DFT results

crystal & system & method & deformation energy of the surface [eV] & deformation energy of the adsorbate [eV] & interaction term of the adsorption energy, with adsorbate and surface in their deformed geometries [eV] & nonlocal dispersion contribution to the adsorption energy [eV] \\
\hline
WCp2H2 adsorbed on α-cristobalite SiO2(101) with 4.9 single silanols per nm² & intact molecule, surface coverage 0.61 nm^-2 & r²SCAN+rVV10 & 0.31 & 0.03 & -1.44 & -0.40 \\